DFT results

Sc5Bi4Se (space group I4/mmm)
functional: PBEsol+SOC
superconducting gap parameter Δ: 0.020 meV
relative spread of SC gap values: 490 %
London magnetic penetration depth: 93 nm
superconducting coherence length: 3200 nm
γ (with electron-phonon mass enhancement): 11 mJ/(K² mol of formula units)
density of states at the Fermi level for both spins: 0.34 per eV per atom